rev-vdW-DF2 predicts that adsorbed Ta(CH3O)3 on Al-terminated Al3Ta(110) has a shortest bond from adsorbate Ta to surface Ta of 2.59 Å, a shortest bond from adsorbate Ta to surface Al of 2.78 Å, a shortest bond from adsorbate O to surface Al of 1.92 Å, a longest Ta-O bond length within the adsorbate of 2.14 Å and a longest C-O bond length within the adsorbate of 1.44 Å.
rev-vdW-DF2 predicts that Ta(NH2)Cl5 adsorbed on (10-11)-oriented ε-TaN terminated by nitrogen atoms (remark: some starts fell apart, so it may be short-lived) has a shortest bond from adsorbate Ta to surface Ta of 3.63 Å, a shortest bond from adsorbate Cl to surface Ta of 2.47 Å, a shortest bond from adsorbate N to surface Ta of 2.31 Å, a longest Ta-Cl bond length within the adsorbate of 2.92 Å, a Ta-N bond length within the adsorbate of 2.10 Å and a N-H bond length within the adsorbate of 1.03 Å.